1. Ba11Sr4LuO16 (I4/mmm), (100) surface plane: r2SCAN meta-GGA E_surf 0.38 J m-2
2. YIrSi (P213), (111) surface plane: r2SCAN meta-GGA E_surf 1.83 J m-2
3. trigonal Na4Ti5O12, (10-11) surface plane: r²SCAN+rVV10 E_surf 1.12 J m-2
4. ZnGa2SiP4 (I-42m), (211) surface plane: r2SCAN meta-GGA E_surf 1.04 J m-2
5. Zn3Al2Te6 (C2), (10-2) surface plane: r²SCAN+rVV10 E_surf 0.50 J m-2
6. InSbS4 (P2/m), (001) surface plane: r²SCAN+rVV10 E_surf 0.15 J m-2
7. Ho3SnSe2 (Immm), (103) surface plane: r²SCAN+rVV10 E_surf 0.77 J m-2
8. Sc4PSe3 (Cmmm), (201) surface plane: r2SCAN meta-GGA E_surf 0.62 J m-2
9. barium calcium tungsten oxide (Ba2CaWO6) (I4/m), (001) surface plane: r2SCAN meta-GGA E_surf 1.08 J m-2
10. Na7Sr8Mn8CoH48 (P1), (01-1) surface: r2SCAN meta-GGA (remark: may be polar) E_surf 0.39 J m-2
11. Ta4Nb4Ru (I4/mmm), (210) surface: r2SCAN meta-GGA E_surf 2.78 J m-2
12. Cd2TeSe (I-42d), (102) surface plane: r2SCAN meta-GGA E_surf 0.31 J m-2
13. Sr9Ca17CdO27 (R3m), (11-23) surface: r2SCAN meta-GGA (remark: perhaps lowered by a distortion) E_surf 1.50 J m-2
14. AuS2Br (C2221), (010) surface plane: r²SCAN+rVV10 E_surf 0.12 J m-2
15. Bi7RhBr8 (P21/c), (11-1) surface plane: r²SCAN+rVV10 E_surf 0.19 J m-2
16. Au7CdAl2 (I4/mmm), (114) surface plane: r2SCAN meta-GGA E_surf 0.89 J m-2
17. Bi5Fe2O12 (C2/m), (1-11) surface plane: r2SCAN meta-GGA E_surf 0.27 J m-2
18. Mg2CdWO6 (P21), (110) surface plane: r2SCAN meta-GGA E_surf 1.18 J m-2
19. NaPd3B (P6/mmm), (0001) surface: r2SCAN meta-GGA E_surf 1.09 J m-2
20. CrThSbO6 (P-31c), (10-13) surface: r²SCAN+U E_surf 1.51 J m-2
21. MgZn15Ge16As8P24 (P1), (1-10) surface plane: r2SCAN meta-GGA E_surf 0.87 J m-2
22. Pd5Al2Si (Pbam), (201) surface plane: r2SCAN meta-GGA E_surf 1.40 J m-2
23. Li8TaNb7O24 (R3), (10-11) surface: r2SCAN meta-GGA E_surf 0.92 J m-2
24. Zr5CrSb2 (I4/mcm), (310) surface plane: r2SCAN meta-GGA E_surf 1.45 J m-2